{"compound": "gaseous MgCl(NMe2)⁻", "system": "doublet, anion of: chloro(dimethylamido)magnesium", "method": "ωB97X-D3(BJ)", "net Hirshfeld charge on the Mg atom [e]": 0.07, "net Hirshfeld charge on the Cl atom [e]": -0.50, "Hirshfeld partial charge of the N(CH3)2 ligand [e]": -0.57, "Hirshfeld spin on Mg": 0.85, "Hirshfeld spin on Cl": 0.05, "spin population (Hirshfeld) on N(CH3)2": 0.10}
{"compound": "gaseous MgEt(NH2)⁻", "system": "doublet, anion of: amido(ethyl)magnesium", "method": "ωB97X-D3(BJ)", "net Hirshfeld charge on the Mg atom [e]": -0.03, "Hirshfeld charge on the ethyl group [e]": -0.50, "Hirshfeld charge on the NH2 ligand [e]": -0.46, "Hirshfeld spin on Mg": 0.83, "Hirshfeld spin population of the C2H5 ligand": 0.12, "Hirshfeld-integrated spin density on the amide (NH2) ligand": 0.06}
{"compound": "gaseous MgF", "system": "name: magnesium monofluoride", "method": "ωB97X-D3(BJ)", "net Hirshfeld charge on the Mg atom [e]": 0.46, "net Hirshfeld charge on the F atom [e]": -0.46, "Hirshfeld spin on Mg": 0.96, "Hirshfeld spin on F": 0.04}
{"compound": "gaseous MgH(iPr)⁺", "system": "doublet, cation of: hydrido(isopropyl)magnesium", "method": "ωB97X-D3(BJ)", "net Hirshfeld charge on the Mg atom [e]": 0.74, "Hirshfeld charge of the lone H atom attached to the central Mg atom [e]": -0.17, "Hirshfeld charge of the iPr ligand [e]": 0.43, "Hirshfeld spin on Mg": 0.10, "Hirshfeld Nα − Nβ for the terminal H on the central Mg": 0.03, "Hirshfeld spin population on the isopropyl ligand": 0.87}
{"compound": "gaseous Mg(NH2)(NEt2)⁺", "system": "doublet, cation of: amido(diethylamido)magnesium", "method": "ωB97X-D3(BJ)", "net Hirshfeld charge on the Mg atom [e]": 0.75, "Hirshfeld charge on the NH2 ligand [e]": -0.29, "net charge on the diethylamido moiety from Hirshfeld population analysis [e]": 0.54, "Hirshfeld spin on Mg": 0.03, "Hirshfeld-integrated spin density on the amide (NH2) ligand": 0.01, "Hirshfeld spin population on the NEt2 ligand": 0.96}
{"compound": "gaseous MgCl(OMe)⁻", "system": "doublet, anion of: chloro(methoxo)magnesium", "method": "ωB97X-D3(BJ)", "net Hirshfeld charge on the Mg atom [e]": 0.06, "net Hirshfeld charge on the Cl atom [e]": -0.51, "methoxy group Hirshfeld charge q(OMe) [e]": -0.55, "Hirshfeld spin on Mg": 0.91, "Hirshfeld spin on Cl": 0.05, "OCH3 group spin population (Hirshfeld)": 0.04}
{"compound": "gaseous Mg(OEt)", "system": "name: ethoxomagnesium", "method": "ωB97X-D3(BJ)", "net Hirshfeld charge on the Mg atom [e]": 0.42, "net charge on the OC2H5 ligand from Hirshfeld population analysis [e]": -0.42, "Hirshfeld spin on Mg": 0.97, "integrated Hirshfeld spin density on the ethoxo ligand": 0.03}
{"compound": "gaseous MgCp2⁺", "system": "doublet, cation of: bis(cyclopentadienyl)magnesium", "method": "ωB97X-D3(BJ)", "net Hirshfeld charge on the Mg atom [e]": 0.53, "least positive Hirshfeld charge on one cyclopentadienyl ligand [e]": -0.03, "most positive Hirshfeld charge on one cyclopentadienyl ligand [e]": 0.50, "Hirshfeld spin on Mg": 0.03, "lowest Hirshfeld spin population on one cyclopentadienyl ligand": 0.10, "highest Hirshfeld spin population on one cyclopentadienyl ligand": 0.87}
{"compound": "gaseous Mg(iPr)Cl⁺", "system": "doublet, cation of: chloro(isopropyl)magnesium", "method": "ωB97X-D3(BJ)", "net Hirshfeld charge on the Mg atom [e]": 0.79, "Hirshfeld charge of the iPr ligand [e]": 0.50, "net Hirshfeld charge on the Cl atom [e]": -0.28, "Hirshfeld spin on Mg": 0.11, "Hirshfeld spin population on the isopropyl ligand": 0.88, "Hirshfeld spin on Cl": 0.01}